When the (110) surface of LaYAl2 in P4/mmm (15.5 Å film) is calculated with HSE06 hybrid DFT, the calculated electronic band gap is 0.0 eV.